According to PBE0-D3(BJ)//ωB97X-D3(BJ), the gas-phase dissociation PMe2(NiPr2) → PMe(NiPr2) + CH3 (remark: not checked against measurements) has an energy required to break the bond at T = 0 K of 2.92 eV. At the r²SCAN-D4//ωB97X-D3(BJ) level, the gas-phase dissociation Fe(CO)3(thf) → Fe(CO)2(thf) + CO (thf: tetrahydrofuran) (remark: not checked against measurements) shows an energy required to break the bond at T = 0 K of 1.76 eV. At the r²SCAN-D4//ωB97X-D3(BJ) level, the gas-phase dissociation Ni(CO)2(NCMe) → Ni(CO)2 + MeCN (NCMe: acetonitrile) (remark: not checked against measurements) shows an energy required to break the bond at T = 0 K of 1.29 eV. At the CCSD(T)//ωB97X-D3(BJ) level, the gas-phase dissociation Mg(OH)(OtBu) → Mg(OH) + OtBu (remark: not checked against measurements) shows an energy required to break the bond at T = 0 K of 4.29 eV. According to B2GP-PLYP-D3(BJ)//ωB97X-D3(BJ), the gas-phase dissociation NbCl5(OMe2) → NbCl5 + Me2O (remark: not checked against measurements) has an energy required to break the bond at T = 0 K of 0.83 eV. According to B2GP-PLYP-D3(BJ)//ωB97X-D3(BJ), the unimolecular gas-phase decomposition of Cr(CO)₄(PH₃) to Cr(CO)₄ + PH₃ (remark: not checked against measurements) has an energy required to break the bond at T = 0 K of 1.67 eV. At the CCSD(T)//ωB97X-D3(BJ) level, the gas-phase dissociation As(NMe2)3 → As(NMe2)2 + NMe2 (remark: not checked against measurements) shows an energy required to break the bond at T = 0 K of 2.54 eV. At the B2GP-PLYP-D3(BJ)//ωB97X-D3(BJ) level, the gas-phase dissociation RuH(hfac)(CO)2 → RuH(hfac)(CO) + CO (hfac: hexafluoroacetylacetonato) (remark: not checked against measurements) shows an energy required to break the bond at T = 0 K of 2.60 eV. According to PBE0-D3(BJ)//ωB97X-D3(BJ), TeH(NiPr₂) → Te(NiPr₂) + H (gas phase) (remark: not checked against measurements) has an energy required to break the bond at T = 0 K of 2.35 eV. At the PBE0-D3(BJ)//ωB97X-D3(BJ) level, the gas-phase dissociation Cu(nacnac)(SMe2) → Cu(SMe2) + nacnac (nacnac: N,N'-dimethyl-2,4-pentanediiminato) (remark: not checked against measurements) shows an energy required to break the bond at T = 0 K of 3.88 eV. At the B2GP-PLYP-D3(BJ)//ωB97X-D3(BJ) level, the gas-phase dissociation NbF5(NCMe) → NbF4(NCMe) + F (NCMe: acetonitrile) (remark: not checked against measurements) shows an energy required to break the bond at T = 0 K of 5.34 eV. At the PBE0-D3(BJ)//ωB97X-D3(BJ) level, the gas-phase dissociation SbMe2(NiPr2) → SbMe(NiPr2) + CH3 (remark: not checked against measurements) shows an energy required to break the bond at T = 0 K of 2.40 eV. At the PBE0-D3(BJ)//ωB97X-D3(BJ) level, the gas-phase dissociation PH(NEt2)2 → PH(NEt2) + NEt2 (remark: not checked against measurements) shows an energy required to break the bond at T = 0 K of 2.65 eV. At the PBE0-D3(BJ)//ωB97X-D3(BJ) level, the gas-phase dissociation MgCpPh → MgCp + Ph (remark: not checked against measurements) shows an energy required to break the bond at T = 0 K of 2.98 eV. According to r²SCAN-D4//ωB97X-D3(BJ), the unimolecular gas-phase decomposition of LaCl₃(CO) to LaCl₃ + CO (remark: not checked against measurements) has an energy required to break the bond at T = 0 K of 0.48 eV. At the CCSD(T)//ωB97X-D3(BJ) level, SnCl₃(NCO) → SnCl₂(NCO) + Cl (gas phase) (remark: not checked against measurements) shows an energy required to break the bond at T = 0 K of 3.63 eV. At the r²SCAN-D4//ωB97X-D3(BJ) level, the gas-phase dissociation ScCl2(OtBu) → ScCl(OtBu) + Cl (remark: not checked against measurements) shows an energy required to break the bond at T = 0 K of 5.30 eV. According to ωB97M-V//ωB97X-D3(BJ), the gas-phase dissociation La(NHMe)3 → La(NHMe)2 + NHMe (remark: not checked against measurements) has an energy required to break the bond at T = 0 K of 3.74 eV. At the CCSD(T)//ωB97X-D3(BJ) level, the gas-phase dissociation SiMe2(OEt)2 → SiMe2(OEt) + OEt (remark: not checked against measurements; a structure keeps a stray imaginary mode) shows an energy required to break the bond at T = 0 K of 5.27 eV. At the ωB97M-V//ωB97X-D3(BJ) level, the gas-phase dissociation NbF4(OtBu) → NbF4 + OtBu (remark: not checked against measurements) shows an energy required to break the bond at T = 0 K of 4.03 eV. According to PBE0-D3(BJ)//ωB97X-D3(BJ), the gas-phase dissociation GaCl2(hmds) → GaCl(hmds) + Cl (hmds: bis(trimethylsilyl)amido) (remark: not checked against measurements) has an energy required to break the bond at T = 0 K of 4.27 eV. At the CCSD(T)//ωB97X-D3(BJ) level, SnF₄(AsH₃) → SnF₃(AsH₃) + F (gas phase) (remark: not checked against measurements) shows an energy required to break the bond at T = 0 K of 4.77 eV. At the r²SCAN-D4//ωB97X-D3(BJ) level, the gas-phase dissociation WHEt5 → WHEt4 + C2H5 (remark: not checked against measurements) shows an energy required to break the bond at T = 0 K of 1.39 eV. At the CCSD(T)//ωB97X-D3(BJ) level, SeH(NiPr₂) → Se(NiPr₂) + H (gas phase) (remark: not checked against measurements) shows an energy required to break the bond at T = 0 K of 2.61 eV.